Computed values

When Au1 Mg1 Na1 (space group No. 62) is calculated with r²SCAN, the RMS Fermi velocity v_F,rms is 8.09 10⁵ m/s, the unscreened plasma frequency along a is 5.05 eV, the unscreened plasma frequency along b is 4.99 eV and the plasma frequency for light polarized along c is 5.12 eV.

When Y2TeI2 (space group R-3m) is calculated with r2SCAN+rVV10, the cell volume per atom is 34.0 Å³/atom.